Simulation summary

An O atom (bonded to 3 In and 1 Ga; 3.39 Å from the defect) at interstitial H (charge -1; as a hydroxyl; nearest metals In at 2.6 Å, In at 2.7 Å, In at 2.9 Å, Ga at 3.1 Å and In at 3.3 Å) in a-InGaZnO4 at a low density of 5.53 g/cm³ was studied in r²SCAN (remark: such values missed their lab check; a learned potential made the glass; metals trap two of the electrons, and in HSE06 such forms are almost never as stable as charge +1), where its quadrupole coupling C_Q of ¹⁷O equals 3.26 MHz and its field-gradient asymmetry η equals 0.47.

An O atom (bonded to 2 In and 1 Ga; 3.24 Å from the defect) at interstitial H (charge +1; as a hydroxyl; nearest metals In at 2.7 Å, In at 2.7 Å, In at 2.9 Å, Ga at 2.9 Å and In at 3.0 Å) in In-Ga-O in the amorphous phase (In:Ga at. ratio 1:1) was studied in HSE06 on r²SCAN geometries (remark: such values missed their lab check; a learned potential made the glass), where its quadrupole coupling C_Q of ¹⁷O equals 5.45 MHz.

An O atom (bonded to 3 Ga; 2.56 Å from the defect) at interstitial H (charge +1; as a hydroxyl; nearest metals Ga at 2.4 Å, Ga at 2.4 Å, Ga at 2.7 Å, Ga at 2.8 Å and Ga at 3.2 Å) in amorphous In-Ga-Zn oxide (In:Ga:Zn = 1:2:1) was studied in LAK on r²SCAN geometries (remark: such values missed their lab check; a learned potential made the glass; includes a lasting rearrangement of the glass), where its quadrupole coupling C_Q of ¹⁷O equals 4.52 MHz.

An O atom (bonded to 1 In, 1 Ga and 2 Zn at 1.83 to 2.30 Å) in In-Ga-Zn oxide (amorphous, 1:3:2 metal atomic ratio) (quenched, defect-free, sample ID 5) was studied in LAK on r²SCAN geometries (remark: such values missed their lab check; a learned potential made the glass), where its quadrupole coupling C_Q of ¹⁷O equals -3.09 MHz.

An O atom (bonded to 1 In and 3 Zn at 1.91 to 2.09 Å) in amorphous In-Zn oxide (In:Zn = 1:2) (defect-free, quenched sample 1) was studied in HSE06 on r²SCAN geometries (remark: such values missed their lab check; a learned potential made the glass), where its quadrupole coupling C_Q of ¹⁷O equals 1.82 MHz.

Within r²SCAN, an O atom (bonded to 1 In and 3 Zn; 3.90 Å from the defect) at interstitial H (charge +1; as a hydroxyl; nearest metals Zn at 2.3 Å, Zn at 2.3 Å, Zn at 2.7 Å, Zn at 2.7 Å and Ga at 2.8 Å) in In-Ga-Zn oxide (amorphous, 2:1:3 metal atomic ratio) (remark: such values missed their lab check; a learned potential made the glass) is found to have a quadrupole coupling C_Q of ¹⁷O of -2.18 MHz and a field-gradient asymmetry η of 0.14.

An O atom (bonded to 2 In, 1 Ga and 1 Zn at 1.93 to 2.28 Å) in amorphous In-Ga-Zn oxide (In:Ga:Zn = 2:1:1) (defect-free, quenched sample 4) was studied in HSE06 on r²SCAN geometries (remark: such values missed their lab check; a learned potential made the glass), where its quadrupole coupling C_Q of ¹⁷O equals 2.69 MHz.

Within HSE06 on r²SCAN geometries, an O atom (bonded to 3 Ga; 3.74 Å from the defect) at interstitial H (charge -1; as a hydroxyl; nearest metals Ga at 2.6 Å, Ga at 2.6 Å, In at 2.8 Å, Ga at 3.1 Å and Ga at 3.1 Å) in In-Ga-O in the amorphous phase (In:Ga at. ratio 1:5) (remark: such values missed their lab check; a learned potential made the glass; metals trap two of the electrons, and in HSE06 such forms are almost never as stable as charge +1) is found to have a quadrupole coupling C_Q of ¹⁷O of 3.80 MHz.